Calculated properties

1. BaAuF6 in No. 12: r²SCAN maximum spin moment within an atomic sphere 0.38 μ_B